Simulation summary

We ran DFT-r2SCAN on Ta2TiSc3 (P4mm) and found that its formation enthalpy is 0.1 eV/atom.